formula  case  functional  remark  result
C at the coincidence interface of Mo(110) with two sheets of graphene  one solute atom per 1.12 nm², matched at 16:22 surface cells, rotated by 6.2°, graphene strained by -0.1% and -2.6%  RPBE+D4  the same calculation in r2SCAN missed its lab check; an idealized interface, with no sites tried inside the graphene; its dispersion energy is unsure; its electronic state is unsure  change in work of separation per solute atom (Rice-Wang model, solute left on the graphene surface, negative for embrittlement) 6.12 eV
step Rh(acac)(CO)2* → Rh(CH3C(O)CHC(CH2)O)(CO)2* + H* on the (111) surface of rhodium precovered with 11.4 Al atoms per square nanometre  1.57 nm² cell, acac: acetylacetonate  r²SCAN+rVV10//rev-vdW-DF2  the same calculation in rev-vdW-DF2 missed its lab check on clean surfaces' barriers; the surface itself rearranges; a bond is so stretched that an adsorbate may be little more than its pieces; it may split as it lands; the layer has a lower arrangement that the search missed; the search may have missed a lower arrangement of the layer; the slab's lower magnetic state isn't used; further bonds break past the saddle  activation barrier relative to the adsorbed reactant 1.34 eV
the reaction Ru(chd)(CO)3* → Ru(CO)3* + chd* on Ru(10-15) precovered with 11.8 H per nm²  1.69 nm² cell, chd: 1,3-cyclohexadiene  harmonic transition-state theory on RPBE//rev-vdW-DF2  an adsorbed state may be short-lived; DFT didn't follow the whole path; may be too fast, as any rise to the separated fragments isn't counted; the reactant is unbound in this method, so this means little  log10 of the forward rate constant in s⁻¹ at 200 °C 5.3; log10 of the forward rate constant in s⁻¹ at 300 °C 7.1; log10 of the forward rate constant in s⁻¹ at 400 °C 8.3
2×1-reconstructed clean Si(001) surface at +3.0% biaxial in-plane strain  neutral Al atom on Si's site, 2.51 nm² cell  RPBE//r²SCAN+rVV10  r2SCAN+rVV10 missed its lab check; a bare dimer is flat rather than buckled in some state; a structure isn't fully relaxed; on this stretched face a flat dimer may be lower; the reference has a trapped carrier, so it depends on that one's depth  ΔE(9→top), negative when favorable -1.23 eV; segregation energy from layer 9 to layer 2, negative if favorable -0.61 eV; segregation energy from the ninth to the third atomic layer (between the dimer rows), negative if favourable -0.55 eV; segregation energy from the ninth to the fourth atomic layer (between the dimer rows), negative if favourable -0.33 eV; energy of the atom in the sixth layer relative to the ninth layer -0.03 eV
LaF3(0001)  ligand transfer F* + Al(CH3)3 → CH3* + AlF(CH3)2, which hands CH3 to a top La atom (originally bonded to 9 F; already with 1 CH3 in place of as many F), 1.33 nm² cell  r²SCAN+rVV10  this method missed its lab check on barriers; a higher saddle may lie on the way; a lower path may exist; the ligand ends on another atom  overall barrier including desorption (largest rise from any state to a later one) 2.37 eV
the reaction MoCl4* → MoCl3* + Cl* on Si-terminated Mo3Si(110) precovered with 17.7 Mo per nm²  1.35 nm² cell  r²SCAN+rVV10//rev-vdW-DF2  the same calculation in rev-vdW-DF2 missed its lab check on clean surfaces' barriers; no saddle, as the path falls straight to the products; a reactant or product has no intact minimum  maximum energy along the proposed reaction path, relative to the gas-phase reactant -7.95 eV
O vacancy near the interface of nitrided SiO2 on 4H-SiC(11-20)  0.6 Å into the amorphous SiO2 from interface 1, at a site bonded to 2 Si  HSE06 hybrid DFT  one site in one model; this method missed its lab check  isotropic hyperfine coupling constant A_iso of the 29Si nucleus with the most spin density, charge state -1 -753.7 MHz
bixbyite In2O3  Si_In-O_i associate, charge +1, C1 symmetry, local vibrational mode: the highest of 5 found about its light atoms, mainly a stretch of O-O  r2SCAN meta-GGA  -  proportion of the vibrational mode's kinetic energy localised on the oxygen of the defect 0.59; squared amplitude of the normalized mass-weighted eigenvector on one O atom at a distance of 1.47 Å from the defect O 0.34; proportion of the vibrational mode's kinetic energy localised on the silicon of the defect 0.06; angle of the mode eigenvector to a ⟨111⟩ axis at the defect's oxygen atom 5 °
sixfold-coordinated site on the α-AlF3 (01-12) surface  reaction AlH2* + F* + SiH4(g) → AlH3* + SiH3F(g) at a top Al atom (originally bonded to 6 F), 1.92 nm² cell  ωB97M-V//r²SCAN+rVV10  not checked against measurements  ligand uptake energy (negative = exothermic) 1.13 eV
hexagonal SiC (4H, P6₃mc) with 1.3×10²¹ Cd atoms/cm³ occupying 2.78% of the C positions  periodic array of neutral dopants, site beside 4 Si (hexagonal), at the undoped r2SCAN lattice, site symmetry 3m, no spin-orbit coupling  LAK on r²SCAN geometries  not checked against measurements; another form is close in energy, and other methods may prefer it  doping-induced conduction band edge shift ΔEc for the lowest split level (majority spin) -1.358 eV; spectral weight of the lowest majority-spin level of the split conduction band minimum 11 %; dopant-induced energy shift of the second-lowest level arising from conduction-band-edge splitting in the majority-spin channel -0.007 eV; spectral weight of the second-lowest CBM-derived level (majority spin) 57 %; majority-spin doping-induced shift of the third-lowest split conduction band edge level 0.197 eV; spectral weight of the third-lowest level into which the conduction band edge splits, majority spin 23 %
Ge3≡Ge• dangling bond near the GeO2/Ge(001) interface  1.5 Å into the Ge from interface 2, total charge 0, reaction: Ge• + HF → Ge-F + H  r²SCAN+rVV10  one path at one site in one model; the released atom ends up bonded, not free; not checked against measurements  ΔEIS vs. DB⁰ + HF(g) -0.50 eV; ΔETS vs. DB⁰ + HF(g) 1.08 eV; energy of the final state with respect to the neutral dangling bond plus free HF 0.61 eV
Cu(111) (clean surface)  N atom (bonded to C and W) of intact adsorbed W(NtBu)2(NMe2)2, coverage 0.67 per nm²  r²SCAN on r²SCAN+rVV10 geometries  -  Bader effective charge of nitrogen in the ground state -1.17 e
2H-S2W  C_S-V_W associate, 2H polytype, at the measured lattice, charge 0, C1 symmetry, local vibrational mode: the 2nd highest of 6, mainly a stretch of S-C  r2SCAN meta-GGA  -  proportion of the vibrational mode's kinetic energy localised on the carbon of the defect 0.83; fractional contribution to the kinetic energy of the mode from one sulfur atom located 1.79 Å from the defect carbon 0.14; angle of the mode eigenvector to the crystallographic c axis at the defect's carbon atom 53 °
(0001)-oriented hexagonal La2O3 with a hydroxylated surface carrying 10.0 OH sites per nm²  Al atom (in C3H7AlO; bonded to O, and to 3 O of the surface) of the adsorbed product of the step O-H* + O-AlMe(OiPr)* → (O)2Al(OiPr)* + CH4 (earlier: AlMe2(OiPr) monomer binds at O-H and loses Me as CH4), coverage 0.83 per nm²  r²SCAN ΔSCF on r²SCAN+rVV10 geometries  not checked against measurements; one of several forms of this termination; the surface is metastable, as it has a lower form; the product may have lower forms; a little less sure, as it converged slowly  ΔBE(Al 2p3/2) vs. Al bonded to O and 2 C in AlMe2(OiPr) gas -2.83 eV; final-state part of the Al 2p3/2 core-level shift relative to Al bonded to O and 2 C in gas-phase AlMe2(OiPr) -1.15 eV
monoclinic O2Zr  point defect C_i, net spin 0 μB at charge +4 and 1 μB at charge +3, in a metastable form at charge +4  HSE06 hybrid DFT  one charge is never the lowest (negative U); other motions may carry the capture; such barriers missed their lab check, and real ones can be far lower  ΔEb for e⁻ capture (Marcus), initial charge state +4 0.02 eV
HfF4(-111)  reaction HfH4* → Hf vacancy + HfH4(g) at a top Hf atom (originally bonded to 6 F), 1.78 nm² cell  rev-vdW-DF2//r²SCAN+rVV10  not checked against measurements  ΔE_des of the etch product 3.67 eV